First-principles data

At the r2SCAN+rVV10 level, Zr2TiMo4Se14 in P312 shows a calculated density of 5.80 g/cm³, an energy relative to the most stable decomposition products of 27 meV atom⁻¹ and a cohesive energy (E_coh) of 4.79 eV/atom. According to r2SCAN, Sr2B in I4/mmm has a calculated density of 2.65 g/cm³ and a cohesive energy (E_coh) of 3.24 eV/atom.